formula  case  method  remark  (0/-1) charge transition level above the a-ZrO2 VBM [eV]  (-1/-2) charge transition level above the a-ZrO2 VBM [eV]
interstitial O near the interface of amorphous ZrO2 on amorphous Al2O3  2.7 Å into the amorphous Al2O3 from interface 1, bonded to 1 Al + 1 O at charge +2, bonded to 2 Al + 1 Zr at charge -2  HISS  one site in one model; not converged with the cell's size; its depth differs with its charge; the same calculation in HSE06 missed its lab check  2.29  2.23